First-principles data

| Crystal | Space group | System | Functional | Remark | Average outward relaxation of the first-neighbor shell around the defect [Å] | Largest atomic shift in the host crystal [Å] |
|---|---|---|---|---|---|---|
| Cs2O7U2 | C2/m, monoclinic | Vac(O)^{×} (4-fold site), supercell of 33 atoms | PBEsol | - | 0.207 | 0.409 |
| AlCuTi6 | P-6m2, hexagonal | Al(Ti)^{×} (site 1 of 2), supercell of 24 atoms | r2SCAN | - | -0.011 | 0.072 |
| K2S2O5 | P21/m | neutral K vacancy (site 2 of 2), 36-atom cell | r2SCAN | - | 0.184 | 0.269 |
| CoMo6Ti | C2/m, monoclinic | Vac(Mo)^{×} (next to 2 Co, 10 Mo and 2 Ti), supercell of 24 atoms | r2SCAN | - | -0.020 | 0.089 |
| AsSc2Se | P4/mmm, tetragonal | Vac(As)^{×}, supercell of 32 atoms | r2SCAN | - | 0.093 | 0.106 |
| FeMg2O6Ta | R3, rhombohedral | Vac(Ta)^{×}, supercell of 40 atoms | r2SCAN | not the ground state | 0.236 | 0.328 |
| Fe7Mn5Ni2Pd2 | Pm, monoclinic | Mn(Pd)^{×} (next to 10 Fe and 2 Mn), supercell of 32 atoms | PBEsol | doubtful | -0.063 | 0.097 |
| CoNi6Pd | Cmmm, orthorhombic | Co(Ni)^{×} (site 2 of 3), supercell of 32 atoms | PBEsol | - | -0.008 | 0.011 |
| MgRuFeP2 | I-4m2 | neutral Fe-on-Mg antisite, 25-atom cell | r2SCAN | doubtful | -0.014 | 0.045 |
| AlGa2Zr | I-4m2, tetragonal | Zr(Al)^{×}, supercell of 36 atoms | r2SCAN | - | 0.053 | 0.093 |
| Cu3Pt2 | Pm, monoclinic | Vac(Cu)^{×} (site 5 of 6), supercell of 30 atoms | r2SCAN | - | -0.025 | 0.044 |
| CuIrRhSi | F-43m, cubic | Cu(Rh)^{×}, supercell of 32 atoms | r2SCAN | - | -0.009 | 0.059 |
| Au2Ba5Ga | I4/mcm, tetragonal | Vac(Ba)^{×} (8-fold site), supercell of 32 atoms | r2SCAN | - | -0.202 | 1.159 |
| AuCaPd | C2/m, monoclinic | Vac(Pd)^{×}, supercell of 36 atoms | r2SCAN | - | -0.043 | 0.057 |
| Bi2Cs2MgSr | P-4m2, tetragonal | Vac(Sr)^{×}, supercell of 24 atoms | r2SCAN | - | -0.246 | 0.263 |
| C3Mo4Ta2 | C2/m, monoclinic | Vac(C)^{×} (next to 2 Mo and 4 Ta), supercell of 27 atoms | r2SCAN | - | -0.002 | 0.028 |
| N4YZr3 | Pm-3m, cubic | Vac(N)^{×} (next to 6 Zr), supercell of 32 atoms | r2SCAN | - | 0.079 | 0.079 |
| Ge2LaMnPd | I-4m2, tetragonal | Pd(Ge)^{×}, supercell of 25 atoms | PBEsol | - | 0.007 | 0.170 |
| BCRhY | P4/nmm, tetragonal | Vac(Rh)^{×}, supercell of 32 atoms | r2SCAN | - | 0.146 | 0.232 |
| ORb2S2Zn2 | C2/m, monoclinic | Vac(S)^{×}, supercell of 28 atoms | r2SCAN | - | -0.218 | 0.323 |
| Ga3V5 | I-4m2, tetragonal | Va(Ga)^{×} (next to 2 Ga and 10 V), supercell of 32 atoms | r2SCAN | - | -0.040 | 0.103 |
| Zr3Pd12In | P4/mmm | neutral Zr vacancy (site 1 of 2), 32-atom cell | r2SCAN | - | -0.026 | 0.202 |
| LaSc2Zn | P4/mmm, tetragonal | La(Sc)^{×}, supercell of 32 atoms | r2SCAN | - | 0.055 | 0.169 |
| Al3As2Ga5N6 | P3m1, trigonal | As(Ga)^{×} (site 5 of 5), supercell of 48 atoms | r2SCAN | - | 0.369 | 0.464 |